{"compound": "amorphous In-Ga-Zn oxide (In:Ga:Zn = 3:2:1)", "system": "hydroxyl's H at interstitial H (charge +1)", "method": "LAK on r²SCAN geometries", "remark": "such values missed their lab check, which had only other elements; a learned potential made the glass; some sites include a lasting rearrangement of the glass", "size of the quadrupole coupling C_Q of ²H (mean over the 8 sites where its O is bonded to 2 In and 1 Ga) [MHz]": 0.232, "size of the quadrupole coupling C_Q of ²H (mean over the 4 sites where its O is bonded to 2 In and 1 Zn) [MHz]": 0.243, "size of the quadrupole coupling C_Q of ²H (mean over the 5 sites where its O is bonded to 1 In and 1 Ga) [MHz]": 0.195}